Calculated properties

According to ωB97M-V/SMD//B3LYP-D4, the second intermediate in the aqueous oxidation of the Si-Si bond of SiF3-SiH2SiH3 (a cluster model of silicon) by HO2⁻ (3 further explicit waters, etchant at 1 mol/L, multistep oxidation; at this point: adduct) has a Wiberg bond index of the Si–Si bond to the leaving group of 0.79, an intrinsic atomic orbital partial charge on the central silicon atom of 1.65 e and a net atomic charge of the leaving Si from IAO population analysis of 0.07 e.
According to HSE06 ΔSCF on r2SCAN+rVV10 geometries, an O atom (bonded to C, and to 2 Zn of the surface) of intact adsorbed hexafluoroacetylacetone (enol) on ZnO(0001) (wurtzite, hydroxylated, 5.6 bridging OH/nm²) (coverage = 0.92/nm2) (remark: not checked against measurements; the slab has an unscreened polarization field; a bond of the surface opens) has an O 1s binding energy shift with respect to O bonded to C in Hhfac vapor of -4.52 eV.
According to DD-r2SCAN, Li on Zn's site next to N on O's site in InGaZnO4 in P2/m (with its cations ordered, on the O site with 2 Ga + 2 Zn neighbours at a mean 1.99 Å, net spin 1 μB at charge +3 and 2 μB at charge +2, in a metastable form at charge +2) (remark: one charge is never the lowest (negative U); such values missed their lab check) has a reorganization energy in charge state +3, from the optimized geometry of charge state +2 of 1.56 eV, a Huang–Rhys factor in charge state +3, starting from the geometry of charge state +2 of 54, a 1D effective phonon energy ħΩ, charge +3, +3/+2 CCD of 26 meV, a 1D effective phonon energy ħΩ, charge +2, +3/+2 CCD of 27 meV and an emission linewidth at 0 K for hole capture by the +2 charge state of 0.53 eV.
According to ωB97M-V/SMD//B3LYP-D4, the aqueous cleavage of the Si-Si bond of SiF3-SiH3 (a cluster model of silicon) by HF2⁻ with NH4⁺ (3 further explicit waters, etchant at 1 mol/L, its parts already together, associative path) (remark: this method missed its lab check) has a relative electronic energy of TS1 (Si–F formation and H transfer, separated reactants set to zero) of -32.7 kJ/mol, an electronic energy of the first intermediate (adduct) relative to the separated reactants of -68.7 kJ/mol, a relative electronic energy of TS2 (Si-F forming and H transfer) vs. separated reactants of -51.6 kJ/mol, an electronic energy of the second reaction intermediate (adduct) measured from the reactants at infinite separation of -79.2 kJ/mol, an electronic energy of the third transition state relative to the separated reactants (Si-Si breaks and H transfer) of -17.1 kJ/mol and an electronic energy of the exit-channel complex relative to the separated-reactant asymptote of -215.7 kJ/mol.
At the harmonic transition-state theory on r2SCAN+rVV10//rev-vdW-DF2 level, the reaction SiH4* + Cl* → SiH3* + HCl* on Ru(0001) precovered with 5.9 Cl per nm² (1.02 nm² cell) (remark: the same calculation in rev-vdW-DF2 missed its lab check on clean surfaces' barriers; may be too fast, as any rise to the separated fragments isn't counted) shows a base-10 logarithm of the per-site reverse rate constant in s⁻¹ at 300 °C and unit coverages of 3.5.
According to ωB97X-D3(BJ), the protolytic elimination of CH₄ from Si(CH₃)₄ + PH₃ to form CH₃Si(CH₃)₂PH₂ in the gas phase has a length of the reacting Si–C bond in the first reactant of 1.88 Å, a Mayer bond order of the first reactant's reacting silicon–carbon bond of 1.12, a Hirshfeld charge of Si in the first reactant of 0.39 e, a reacting H-P bond distance in reactant 2 of 1.42 Å and a Mayer bond order in reactant 2 of the H–P bond involved in the reaction of 0.98.
According to r2SCAN+rVV10, the reaction Si-CH3 + CH3OH → Si-OCH3 + CH4 of one molecule with one Si-CH3 bond in Si₂₇C₁₈O₄₅H₅₄ model of porous organosilicate glass (SiCOH) with two methyls for every three silicon atoms (attack on Si bonded to 3 O and 1 C, cleaving one typical 1.83 Å bond to C that carries 3 H and 1 Si, at 110°, 110° and 112° to that bond) (remark: not checked against measurements; the glass is a bond-switching model) has an energy of the pre-reaction complex relative to the gas-phase molecule and the bare glass of -0.51 eV.
According to binary-encounter-Bethe (BEB) theory on Hartree-Fock orbitals with an ωB97M-V threshold, gaseous [InH3]2 (name: indium trihydride dimer) (remark: this method missed its lab check) has a maximum total EI cross section of 10.1 Å².